Simulation summary

r2SCAN gives magnesium sulfate (Cmcm) a mean phonon frequency (Mg) of 298 cm-1, a mean phonon frequency (S) of 706 cm-1 and a mean phonon frequency (O) of 538 cm-1.